Calculations on Al substituting for C in 3R beta-CuCNS [R3m] (1 in 13) with DFT-r2SCAN yield a lattice parameter along the a axis of 3.800 angstrom, a unit-cell edge length c of 16.45 angstrom, an average distance from the dopant site to its nearest neighbor of 1.723 angstrom and a volume change per atom of 1.183 %.